Computed values

Calculations on Cu3TaSeS3 (R3m) with DFT-r2SCAN yield a mass density of 5.37 g/cm³, a ΔE vs. competing phases of -1 meV per atom and a cohesive energy of the solid of 4.56 eV atom⁻¹.